Computed values

Formula  Space group  System  Method  Remark  Result
theta-Al2O3  C2/m  F dopant on an O site next to a N dopant on an O site (F_O–N_O), minimum-energy configuration at every charge state  DD-r2SCAN  not checked against measurements  transition level above valence band (0/-2) 7.84 eV; pressure coefficient of the transition level's height above the valence band (0/-2) 16 meV/GPa; pressure coefficient of the transition level's depth below the conduction band (0/-2) 29 meV/GPa
Si(111), with one H on each top Si atom  -  etch step (*Si)Ge(OH)3 + H2O(g) → *SiH + Ge(OH)4(g) (H2O breaking the last Ge-Si back bond), 1.15 nm² cell  ωB97M-V//r2SCAN+rVV10 with a CCSD(T) cluster correction  not checked against measurements  adsorption energy before reaction (negative if bound) -0.45 eV; reaction energy (from the separated reactants to the separated products) 0.21 eV; reaction energy (from the separated reactants to the adsorbed products, before desorption) -0.04 eV; desorption energy of the gaseous product 0.25 eV
reaction MoO(acac)2(OH)* → MoO(acac)2* + OH* on Mo(321)  -  acac: acetylacetonate  r2SCAN+rVV10//rev-vdW-DF2  this method puts whole depositions too far uphill  reaction energy (each species adsorbed separately) -1.05 eV
near-interface oxygen vacancy in a-HfO2/a-InGaZnO4  -  0.0 Å into the amorphous HfO2 from interface 1, at a site bonded to 2 Hf + 1 In + 1 Zn, Fermi level at the VBM of amorphous InGaZnO4, against O2 molecules  HISS  one site in one model; includes a wider rearrangement of the stack; not converged with the cell's size; not checked against measurements  formation energy (charge +1) 0.15 eV
clean (100) surface of TiN  -  reaction MoO2Cl2 → MoO2Cl* + Cl* at a full inhibitor layer of diethyl sulfide (bound by Et2S → C2H5S* + C2H5*; 2.2 per nm²), 10 Pa gas pressure, 1.78 nm² cell  transition-state theory on optB88-vdW//r2SCAN+rVV10  not checked against measurements; its electronic state is in doubt; the product can fall back, so it assumes a further step that takes 1 s; with estimated vibrations  log10 of the net rate per site in s⁻¹, ignoring competing reactions (250 °C) 2.0; log10 of the net rate per site in s⁻¹, ignoring competing reactions (400 °C) 1.8; log10 of the net rate per site in s⁻¹, ignoring competing reactions (550 °C) 1.6
amorphous In-Ga-Zn-O (In:Ga:Zn = 4:2:3)  -  Zn atom (bonded to 4 O; 2.52 Å from the defect) at interstitial H (charge +1; as a hydroxyl; nearest metals Zn at 2.5 Å, In at 2.6 Å, In at 2.9 Å, In at 3.1 Å and Ga at 3.2 Å)  HSE06 on r2SCAN geometries  such values missed their lab check; a learned potential made the glass  quadrupole coupling C_Q of ⁶⁷Zn -20.8 MHz
interstitial H near the interface of amorphous HfO2 on monolayer WSe2  -  0.3 Å into the monolayer WSe2 from interface 1, bonded to 1 O at charge +1, bonded to 1 Hf at charge -1  HSE06+D3(BJ)  one site in one model; a metastable level; its depth differs with its charge; this method missed its lab check; includes rebonding  vertical level above valence band of monolayer WSe2 (charge 0 to -1) 0.34 eV; relaxation energy after the vertical transition (charge 0 to -1) 0.32 eV; mass-weighted displacement ΔQ between the charge states (0/-1) 14.5 amu^½ Å
CH3CH(CH3)N(a) → CH3C(CH3)N(a) + H(a) on the Si-terminated (111) face of CoSi2  -  -  r2SCAN+rVV10//rev-vdW-DF2  the same calculation in rev-vdW-DF2 missed its lab check  activation barrier from the adsorbed reactant 0.43 eV
fluorinated anatase TiO2(101), with 10.3 F per nm²  -  reaction Ti(hfac)4* → Ti vacancy + Ti(hfac)4(g) at a top Ti atom (originally bonded to 4 O and 2 F), cell area 1.16 nm²  RPBE//r2SCAN+rVV10  not checked against measurements; crowded by its periodic images  desorption energy of the etch product -2.94 eV
loss of H⁺ from CH2N4 to give CHN4⁻ in water  -  ligand, in any protonation state: tetrazolate  ωB97M-V/C-PCM//B3LYP-D4 with no outer waters and a literature proton hydration energy  the same calculation in ωB97M-V/SMD missed its lab check  pKa at 25 °C 5.7
amorphous WO3 slab with a surface OH density of 4.1 per nm², modeling the native oxide on tungsten  -  reaction OH* + EtOH → OEt* + H2O (EtOH = ethanol), supercell area of 1.46 nm²  HSE06-D3(BJ)//r2SCAN+rVV10  not checked against measurements; one patch of a glass that a learned potential made  reaction energy (from the separated reactants to the separated products) -0.20 eV
m-Hf0.5Zr0.5O2 (001) slab in vacuum (P21/c, 6 cation layers)  -  Hf/Zr in alternate layers, double-sided adsorption, 1 H2O per side, cell area 27 Å²  one-shot HSE06 on r2SCAN+rVV10 orbitals and geometries  not checked against measurements; sensitive to the arrangement of H; the k-mesh can miss a band edge  electron affinity (from the bulk band edge, face with the higher vacuum level) 2.35 eV; electron affinity (from the bulk band edge, face with the lower vacuum level) 2.25 eV
an In dangling bond (backed by two As and one O) near the interface of HfO2 on In-terminated InAs(001)  -  0.3 Å into the InAs from interface 1, the upper cation-terminated (001) face of InAs against HfO2, total charge 0, reaction: In• + HF → In-F + H  r2SCAN  one path at one site in one model; the released atom ends up bonded, not free; only H's modes are counted; not checked against measurements  zero-point correction to the forward barrier (with hydrogen) -0.142 eV; zero-point correction to the forward barrier (with deuterium) -0.100 eV; zero-point correction to the reverse barrier (with hydrogen) -0.086 eV; zero-point correction to the reverse barrier (with deuterium) -0.061 eV; zero-point correction to the reaction energy (with hydrogen) -0.056 eV; zero-point correction to the reaction energy (with deuterium) -0.039 eV
amorphous In-Ga-Zn-O (In:Ga:Zn = 3:1:2)  -  O atom (of a hydroxyl; neighbours Ga at 1.91 Å (which has 5 O), Zn at 2.02 Å (4 O); H at 0.989 Å; 0.99 Å from the defect) at interstitial H (charge -1; as a hydroxyl; nearest metals Zn at 2.3 Å, Ga at 2.4 Å, Zn at 2.7 Å, In at 2.8 Å and Ga at 2.8 Å)  LAK ΔSCF on r2SCAN geometries  a learned potential made the glass; it may ionize in a larger cell; metals trap two of the electrons, and in HSE06 such forms are almost never as stable as charge +1; includes a lasting rearrangement of the glass; without the cell's charged background, about 0.2 eV higher per unit of positive charge  core-level O 1s binding-energy shift (relative to its element's mean in the defect-free film) 1.31 eV
amorphous HfO2 with 6.7×10¹⁴ OH/cm²  -  reaction O-H* + HfI4 → O-HfI3* + HI at a full inhibitor layer of bis(dimethylamino)dimethylsilane (bound by SiMe2(NMe2)2 + H* → SiC4H12N* + C2H7N; 1.7 per nm²), less one molecule per cell,, 10 Pa gas pressure, 1.19 nm² cell  transition-state theory on r2SCAN+rVV10  not checked against measurements; from a constrained structure, not a true saddle; one patch of a glass that a learned potential made; other bonds change too; the top may be a constrained point on the way into the layer; with estimated vibrations  log10 of the reverse rate constant in s⁻¹ (250 °C) 1.5
fcc Ir(100) under a thin melt-quenched SiO2 layer  -  layer of 38 atoms per nm², mean of 2 samples, 118 Å² surface cell  LAK + Boltzmann transport  the same calculation in r2SCAN missed its lab check; a learned potential made the layer  diffuseness 1 - p of electron scattering (share of drift momentum lost, 0 if specular) 0.735; added resistivity times thickness per surface of a thick film 5.52 μΩ cm nm